First-principles data

With DFT-r2SCAN, we obtain for Sn2Nb2O7 [C2/m] a ρ_calc of 5.66 g cm⁻³, a decomposition energy ΔEd (compound minus competing phases) of 100 meV per atom and a cohesion energy of 5.84 eV/atom.

Calculations on the (110) face of Ag3PS4 (silver thiophosphate) [#31] with DFT-r2SCAN yield a surface energy γ of 0.22 J/m^2.